Ga at the bcc Mo Σ3(110) twist grain boundary, areal solute density 1/0.84 nm⁻² by RPBE (remark: only its sign in r2SCAN was checked against measurements) => Rice-Wang change in the work of separation per solute atom (negative if embrittling) (solute at its most stable site on either fracture surface) -1.10 eV
Fe at the Σ5 symmetric tilt grain boundary on the (210) plane with [001] tilt axis in fcc Cu, areal solute density 1/0.86 nm⁻² by PBEsol (remark: only its sign in r2SCAN was checked against measurements) => Rice-Wang change in the work of separation per solute atom (negative if embrittling) (solute left where the cleavage finds it) 0.40 eV